First-principles data

Within rev-vdW-DF2, orthorhombic tin monoselenide [Pnma] is found to have a longest Sn bond length in the first coordination shell of 2.833 Å.
Within DFT (PBE), Ag1 Cu1 In1 Sn1 [Pm] (at 2 GPa) is found to have a longest Sn bond length in the first coordination shell of 3.295 Å and a volumetric strain of -3.172 %.
ordered Si₀.₅Sn₀.₅ [Cm] (+1.5% uniaxial strain along [010]) was studied in r2SCAN meta-GGA, where its longest Sn bond length in the first coordination shell equals 2.825 Å and its mean transverse normal strain equals -0.312 %.
Within DFT (PBEsol), Si5 Sn1 [Imm2] (at 0.5 GPa) is found to have a longest Sn bond length in the first coordination shell of 2.585 Å and a volumetric strain of -0.599 %.
Within rVV10, SnGe3S2Se2 [Pm] (+0.8% biaxial strain in the (001) plane) is found to have a longest Sn bond length in the first coordination shell of 2.847 Å and a lattice strain perpendicular to the (001) planes of -0.485 %.
Within r2SCAN meta-GGA, C3 Ge1 Pb3 Sn1 [Pmm2] (-1.5% uniaxial strain along [100]) is found to have a longest Sn bond length in the first coordination shell of 2.236 Å and a mean transverse normal strain of 0.410 %.
CuSn4 [Ccce] (+3% biaxial strain in the (010) plane) was studied in DFT (PBE), where its longest Sn bond length in the first coordination shell equals 3.475 Å and its lattice strain perpendicular to the (010) planes equals -3.958 %.
Within DFT (PBE), TiSnS4 [Imma] (+1% uniaxial strain along [001]) is found to have a longest Sn bond length in the first coordination shell of 2.645 Å and a mean transverse normal strain of -0.280 %.